Task: estimate the GGA-PBEsol result for AcAgSO6 (space group P312) (remark: without LO-TO splitting).
Answer: top optical phonon 727 cm⁻¹

Task: estimate the r²SCAN+D3(BJ) result for C6H3F5O3Se (space group P-1) (at 1.5 GPa) (remark: without LO-TO splitting).
Answer: top optical phonon 3381 cm⁻¹

Q: What does MACE-MPA-0 (machine-learned potential) give for SrMnF6 (space group P312) (remark: without LO-TO splitting)?
A: The top optical phonon is 543 cm⁻¹.

Task: estimate the HSE06 hybrid DFT result for Sr3Ta2ZrO9 (space group P-3m1) (remark: without LO-TO splitting).
Answer: top optical phonon 758 cm⁻¹

Q: What does GGA-PBEsol give for In2HfC (space group P63/mmc) (remark: without LO-TO splitting)?
A: The top optical phonon is 399 cm⁻¹.

Task: estimate the MACE-MPA-0 (machine-learned potential) result for Pb3SiO5 (space group I4/mcm) (remark: without LO-TO splitting).
Answer: top optical phonon 813 cm⁻¹

Task: estimate the r²SCAN+D3(BJ) result for C16H6N4O4 (space group P21) (at 4.5 GPa) (remark: without LO-TO splitting).
Answer: top optical phonon 3351 cm⁻¹

Task: estimate the GGA-PBEsol result for RhPS (space group Pmn21) (remark: without LO-TO splitting).
Answer: top optical phonon 469 cm⁻¹

Task: estimate the GGA-PBEsol result for YTa7O19 (space group P-6c2) (+0.5% biaxial strain in the (0001) plane) (remark: without LO-TO splitting).
Answer: top optical phonon 973 cm⁻¹

Task: estimate the GGA-PBEsol result for ScAsTe (space group P4/nmm) (remark: without LO-TO splitting).
Answer: top optical phonon 234 cm⁻¹

Task: estimate the MACE-MPA-0 (machine-learned potential) result for LaAlGa2O6 (space group R-3) (remark: without LO-TO splitting).
Answer: top optical phonon 606 cm⁻¹

Q: What does GGA-PBEsol give for CoNiGeSi3 (space group R3m) (remark: without LO-TO splitting)?
A: The top optical phonon is 375 cm⁻¹.

Task: estimate the rVV10 result for Ni2CuS6 (space group C2/m) (remark: without LO-TO splitting).
Answer: top optical phonon 442 cm⁻¹

Task: estimate the HSE06 hybrid DFT result for Sc4TiAsTe2 (space group P2/m) (remark: not the ground state; without LO-TO splitting).
Answer: top optical phonon 262 cm⁻¹

Task: estimate the PET-OMat-S (machine-learned potential) result for Ti5Pb3 (space group Cmmm) (remark: without LO-TO splitting).
Answer: top optical phonon 231 cm⁻¹

Task: estimate the PET-OMAD-S (machine-learned potential) result for Ca2LaNaSe4 (space group Cmmm) (remark: without LO-TO splitting).
Answer: top optical phonon 208 cm⁻¹